First-principles data

crystal, system, method, remark, result
"amorphous SiO2 bearing 4.1 OH per nm², with adsorbed MoOCl4", associative (non-dissociative) adsorption at 0.69 nm⁻², RPA@PBEsol//r2SCAN+rVV10, "not checked against measurements; one small patch, and a learned potential made the glass; the surface is metastable, as it has a lower form", adsorption energy (negative if bound) -0.80 eV
"SiF4 adsorbed on hydroxylated rutile SnO2(110), with 4.7 terminal OH and 4.7 bridging OH per nm²", "coverage 0.78 per nm², intact", r2SCAN+rVV10, not checked against measurements; depends on the slab's thickness, adsorption energy (negative if bound) -0.49 eV
NMe3 adsorbed on amorphous HfO2 with 6.7 OH per nm², associative (non-dissociative) adsorption at 0.84 nm⁻², ωB97M-V//r2SCAN+rVV10, "not checked against measurements; one small patch, and a learned potential made the glass", adsorption energy (negative if bound) -1.31 eV
Mo(C6H6)2/α-MoO3(010) (clean surface), associative (non-dissociative) adsorption at 0.77 nm⁻², RPBE-D3//r2SCAN+rVV10, "not checked against measurements; its spin isn't that in which it was relaxed; the gap nearly closes, so it's sensitive to the cell and method; at best metastable, as a reacted form is lower in r2SCAN+rVV10", adsorption energy (negative if bound) -1.92 eV
"benzene adsorbed on Si(100)-(2×1), with one OH and one H on each dimer, and every OH on the same side of the row", associative (non-dissociative) adsorption at 0.85 nm⁻², rev-vdW-DF2//r2SCAN+rVV10, not checked against measurements, adsorption energy (negative if bound) -0.37 eV
"adsorbed O on the H-saturated Ge(111) surface, one H per surface Ge atom", 0.80/nm² coverage, RPBE-D3//r2SCAN+rVV10, "not checked against measurements; at best metastable, as a reacted form is lower in r2SCAN+rVV10; a bond of the surface opens", adsorption energy (negative if bound) -4.24 eV; adsorption energy (against half a free O2 molecule) -1.35 eV
NH3 on Si-terminated tetragonal MoSi2(112), -, r2SCAN+rVV10//rev-vdW-DF2, the same calculation in rev-vdW-DF2 missed its lab check, adsorption energy (negative if bound) -1.09 eV
Ta(NtBu)(NEt2)3 adsorbed on bare Cu2O(111), associative (non-dissociative) adsorption at 0.81 nm⁻², r2SCAN+rVV10, "not checked against measurements; the surface is metastable, as it has a lower form", adsorption energy (negative if bound) -2.92 eV